First-principles data

In2Zn3O6 (space group No. 1) was studied in r2SCAN shifted to the HSE06 gap, where its refractive index at 589 nm normal to the ab plane equals 2.04, its refractive index n at 10° from [100] (λ = 589 nm) equals 2.08 and its n (λ = 589 nm, E at 10° to b) equals 2.08.
Within r2SCAN meta-GGA, Sc8RuGa2 (space group C2/m) is found to have an electric field gradient Vzz at Ru of -12.0 ×10²¹ V/m², a (Vxx − Vyy)/Vzz at the Ru site of 0.55, a Ru quadrupolar coupling constant CQ (absolute value) of 134 MHz, a frequency of the uppermost Ru NQR line of 38.1 MHz, an electric field gradient Vzz at Ga of -2.67 ×10²¹ V/m² and a (Vxx − Vyy)/Vzz at the Ga site of 0.81.
Within r2SCAN+rVV10, SnZnBa2Se5 (space group No. 36) is found to have a conduction-band effective mass of 0.25 m0.
Within r2SCAN+U shifted to the HSE06 gap, UGaCl5 (space group No. 15) is found to have a refractive index (589 nm, 9° from c) of 1.80, a refractive index n along [010] at λ = 589 nm of 1.88 and a n(589 nm) nearly ⊥ bc of 1.92.
ordered Ba0.5Sr0.5CuO2 (space group No. 123) was studied in r2SCAN+U, where its atomic volume equals 14.1 Å³ per atom.
Within r2SCAN+rVV10, ordered VSe0.5S1.5 (space group No. 12) is found to have a plasma frequency ωp of 1.04 eV, a vF,rms of 2.27 ×10⁵ m/s, a figure of merit ρ0λ of 150 ×10⁻¹⁶ Ω m², a minimum plasma frequency of 0.21 eV, a largest principal value of ωp of 1.49 eV and a ρλ product along the best axis of 88.7 ×10⁻¹⁶ Ω m².
Within r2SCAN meta-GGA, AgSr2Ba (space group No. 63) is found to have an average Bader charge of Ba of 0.76 e, an average Bader charge of Sr of 0.68 e and an average Bader charge of Ag of -2.12 e.
Within r2SCAN meta-GGA, AuAg5Sc6 (space group No. 65) is found to have a plasma frequency ωp of 4.53 eV, a vF,rms of 4.85 ×10⁵ m/s, a figure of merit ρ0λ of 12.3 ×10⁻¹⁶ Ω m², a minimum plasma frequency of 4.33 eV, a largest principal value of ωp of 4.82 eV and a ρλ product along the best axis of 11.3 ×10⁻¹⁶ Ω m².
Au2Sr3P4 (space group No. 12) was studied in r2SCAN meta-GGA, where its product of resistivity and electron mean free path along the least favourable axis equals 98.0 ×10⁻¹⁶ Ω m².
Within r2SCAN+U, NiAgLi2Cl6 (space group No. 1) is found to have an effective electron mass at 5° to the c direction of 1.1 m0 and an electron effective mass in a direction tilted 6 degrees from the a axis of 2.9 m0.
Within r2SCAN+rVV10, potassium thioantimonate (space group No. 217) is found to have a (Vxx − Vyy)/Vzz at the S site of 0.00, a S quadrupolar coupling constant CQ (absolute value) of 33.8 MHz and a frequency of the uppermost S NQR line of 16.9 MHz.
Sn3BaGe (space group No. 8) was studied in r2SCAN meta-GGA, where its ε2^inter(0.5 eV) equals 79, its ε2^inter(0.75 eV) equals 69, its ε2^inter(1 eV) equals 39, its ε2^inter(1.25 eV) equals 36, its ε2^inter(1.5 eV) equals 24 and its ε2^inter(2 eV) equals 22.
Tl2PbIn2Br6 (space group C2/m) was studied in r2SCAN+rVV10 shifted to the HSE06 gap, where its theoretical optical absorption onset relative to Eg equals 0.09 eV, its direct-transition absorption onset at α = 10 × 10⁴ cm⁻¹ equals 3.29 eV, its direct optical absorption coefficient α at λ = 589 nm equals 0.00 per μm and its maximum theoretical PV efficiency for a 0.5-micrometer-thick absorber (direct absorption only) equals 10.5 %.
NpBa3S6 (space group No. 167) was studied in r2SCAN+rVV10, where its centroid of the occupied S 3p PDOS (E_VBM = 0) equals -1.61 eV.
Hf2CuAl3 (space group Cm) was studied in r2SCAN meta-GGA, where its DOS(EF) (with SOC) equals 0.35 per eV per atom and its cohesive energy with SOC equals 4.90 eV per atom.
Within r2SCAN+rVV10, Au3Rb6ICl2 (space group No. 12) is found to have an average Bader charge of Rb of 0.81 e, an average Bader charge of Au of -0.79 e, an average Bader charge of I of -0.79 e and an average Bader charge of Cl of -0.86 e.
C3H4LiN7O (space group No. 2) was studied in r2SCAN+rVV10, where its theoretical band-gap energy equals 4.05 eV.
Within r2SCAN+rVV10, FrK5I6 (space group C2/m) is found to have an atomic volume of 45.8 Å³ per atom.
Bi2Ba5P (space group No. 15) was studied in r2SCAN+rVV10, where its current spin polarisation P equals -78 %.
Within r2SCAN+rVV10, indium(II) chloride (space group No. 52) is found to have a ΔE(VB1–VB2) of 0.00 eV.
Within r2SCAN meta-GGA, calcite lutetium borate is found to have a K0 of 160 GPa.
Ni2YbF8 (space group No. 5) was studied in r2SCAN+U, where its electron effective mass in a direction tilted 8 degrees from the a axis equals 24 m0 and its effective mass of electrons along the crystallographic b axis equals 41 m0.
HfZr3C3N (space group R3m) was studied in r2SCAN meta-GGA, where its reflectance at 450 nm equals 37 %, its reflectance at 550 nm equals 37 %, its reflectance at 633 nm equals 30 % and its reflectance at 650 nm equals 28 %.
C13H13N5O (space group P-1) was studied in r2SCAN+rVV10, where its conduction-band effective mass equals 4.20 m0.